Calculated properties

formula	symmetry	case	theory	remark	result
SiHCl3* → SiCl3* + H* on CoSi(100) (Co/Si-terminated) with 1.3 nm⁻² of preadsorbed N,N'-diisopropylacetamidinate	-	1.56 nm² cell, iPr-amd: N,N'-diisopropylacetamidinate	harmonic transition-state theory on rev-vdW-DF2	this method missed its lab check on clean surfaces' barriers; may be too fast, as any rise to the separated fragments isn't counted	log10 of the forward rate constant in s⁻¹ (200 °C) 9.2; log10 of the forward rate constant in s⁻¹ (300 °C) 9.8; log10 of the forward rate constant in s⁻¹ (400 °C) 10.3
gas-phase insertion NbH3Cp2 + SiF2 → NbH2(SiHF2)Cp2	-	-	transition-state theory with Eckart tunneling on ωB97M-V//ωB97X-D3(BJ)	this method missed its lab check on rates; overstated, as the saddle lies below the reactants; may be far slower at low pressure	log10 of the rate constant in cm³ molecule⁻¹ s⁻¹ (100 °C, high-pressure limit) -15.8; log10 of the rate constant in cm³ molecule⁻¹ s⁻¹ (200 °C, high-pressure limit) -15.7; log10 of the rate constant in cm³ molecule⁻¹ s⁻¹ (300 °C, high-pressure limit) -15.5; log10 of the rate constant in cm³ molecule⁻¹ s⁻¹ (400 °C, high-pressure limit) -15.4
Al7BN8	Cm, monoclinic	interstitial Ar atom (Ar_i), an ordered alloy	r²SCAN with HSE06 band edges	the carriers may be the host's own; a lower state may be missing; a charge may not be stable	highest stable charge 4 e
reaction Rh(EtCp)(cod)* → Rh(cyclo[CH2CH2CHCHCH2CHCHCH])(EtCp)* + H* on Rh(111) precovered with 5.7 NH per nm²	-	1.57 nm² cell, cod: 1,5-cyclooctadiene	rev-vdW-DF2	this method missed its lab check on clean surfaces' barriers; it binds differently on the clean surface	energy of the transition state less that on the clean surface, both relative to the gas 1.02 eV
Nb2N	P-31m, trigonal	V impurity, rich limits set by the pure elements or spontaneous vacancies, ignoring other compounds	RPBE on r²SCAN geometries	not checked against measurements	equilibrium activation energy of diffusion as an interstitial, from its most stable site (Nb-rich) 5.76 eV; equilibrium activation energy of diffusion as an interstitial, from its most stable site (N-rich) 6.98 eV
V_S+NH defect near the interface of a-SiO2 on single-layer MoS2	-	1.5 Å into the monolayer MoS2 from interface 1	HISS	one site in one model; not checked against measurements	passivation reaction energy (negative if exothermic) exchanging atoms with N2 molecules and H2 molecules (Fermi level at mid-gap of monolayer MoS2) -2.88 eV; passivation reaction energy (negative if exothermic) from NH3, releasing H2 (Fermi level at mid-gap of monolayer MoS2) -1.66 eV
amorphous In-Ga-Zn oxide (In:Ga:Zn = 2:1:2)	-	O atom (bonded to 2 In and 1 Zn; 3.89 Å from the defect) at two interstitial H from a split H2 (charge 0; as one H on metal and a hydroxyl; the metals nearest to either H are In at 1.9 Å, Zn at 2.4 Å, Zn at 2.4 Å, Zn at 2.5 Å and Zn at 2.5 Å)	r2SCAN	not checked against measurements; a learned potential made the glass; with the core hole its sign may differ	initial-state O 1s binding-energy shift (relative to its element's mean in the defect-free film) -0.46 eV; initial-state O 1s binding-energy shift (relative to the same atom without the defect) 0.09 eV
4H-SiC	P63mc	C on Si's site next to Cl on C's site, 4H polytype, charge 0, spin 1/2, on the hexagonal site of C and the quasi-cubic site of Si, about Cs symmetry, nucleus: Cl with 3 Si at 2.18 to 2.51 Å, part of the defect, 2.51 Å from the atom with the most spin	DD-PBE0 on HSE06 geometries	the isotropic part lacks core polarization	isotropic ³⁵Cl hyperfine coupling a 33.7 MHz; axial ³⁵Cl hyperfine coupling b (A∥ = a + 2b) 2.65 MHz
Zn at the (11-24)[1-100] symmetric tilt grain boundary in hcp Ru	-	1.55 solute atoms per nm²	r2SCAN	this method missed its lab check	segregation energy from its most stable site in bulk Ru (negative if bound) (most stable site) -0.74 eV
amorphous Si3N4 surface terminated with 4.3 NH2 and 4.3 NH per nm²	-	etch step (*N)2(*NH)SiF + HF(g) → (*N)(*NH)SiF2 + *NH (HF breaking the Si-N back bond (to *N), with a neighbouring group of the surface as the proton's relay), at the Si that starts bonded to F at 1.61, N at 1.70, N at 1.78 and N at 1.82 Å, whose 1.82 Å bond breaks, 1.16 nm² cell	HSE06-D3(BJ)//r²SCAN+rVV10	not checked against measurements; one patch of a glass that a learned potential made; one site of one small amorphous model; the surface is metastable, as it has a lower form	adsorption energy before reaction (negative if bound) -0.64 eV; reaction energy (from the separated reactants to the product, at the best site found) -2.11 eV
reaction MoH2(EtCp)2* + H* → MoH2(EtCp)* + EtCpH* on Mo(110) precovered with 9.1 H per nm²	-	1.75 nm² cell, EtCpH: 1-ethylcyclopentadiene	rev-vdW-DF2	this method missed its lab check on clean surfaces' barriers; an adsorbate's ring lies on the surface, and has nearly left its metal; the barrier may be too low, as DFT didn't follow the whole path; DFT didn't follow the whole path	activation barrier from the separately adsorbed reactants 2.92 eV
interstitial hydrogen close to the interface of a-HfO2 on 1L WSe2	-	5.3 Å into the amorphous HfO2 from interface 1, bonded to 1 O at charge +1, bonded to 3 Hf at charge -1	TASK	one site in one model; its depth differs with its charge; the same calculation in HSE06 missed its lab check	effective correlation energy U (charge 0) -3.72 eV
SiHCl3 adsorbed on Si-terminated TaSi2(10-12) precovered with 7.9 CH3O per nm²	-	1.53 nm² cell	optB88-vdW//rev-vdW-DF2	the same calculation in rev-vdW-DF2 missed its lab check on clean surfaces; the surface itself rearranges; the layer rearranges into a lower form than its reference; an adsorbed state may be short-lived; the layer has a lower arrangement that the search missed; the search may have missed a lower arrangement of the layer; may include a further rebuilding of the surface	adsorption energy (negative if bound) -0.65 eV
wet-etch step in which H3PO4 in water breaks the Ga-P bond of the GaP cluster model GaCl2(H2O)-PH2	-	3 further explicit waters, etchant at 1 mol/L, a path on which the metal first binds the new group	ωB97M-V/SMD//B3LYP-D4	this method missed its lab check; includes the metal's uptake of water; the metal may hold too few waters	electronic energy of the third transition state relative to the separated reactants (Ga-P breaks) -66.3 kJ/mol
F dopant at the O site of amorphous Ga-Zn-O with cation ratio Ga:Zn = 1:1	-	at an O site originally bonded to Ga at 1.80 Å, Zn at 1.85 Å, Zn at 1.96 Å	HSE06 (relaxed in HSE06)	a learned potential made the glass; not checked against measurements; one site in one model; includes a lasting rearrangement of the glass	Fermi level, counted upwards from the conduction band minimum, at which the ion takes two electrons and parts into a neutral O vacancy and a distant ion (charge +1) -0.30 eV
bare (10-10) surface of wurtzite ZnO	-	reaction WF5* → WF4* + F* (further dissociation; following WF6 → WF5* + F*; the grafted W is bonded to one O of the surface), 1.34 nm² cell	r²SCAN+rVV10	not checked against measurements; the initial surface has a lower form	reaction energy 0.11 eV; reaction energy (to the product, at the best site found) -1.31 eV